First-principles data

| Compound | System | Theory | Remark | Minimum segregation energy over all sites, relative to a substitutional site in bulk Si (negative if bound) [eV] |
|---|---|---|---|---|
| As substituting for Si at the Σ3 (112)[1-10] symmetric tilt grain boundary in diamond-cubic Si | charge state q = 0, one solute per 1.45 nm² of boundary | HSE | not checked against measurements; a carrier is delocalized, so it depends on the cell's size | -0.13 |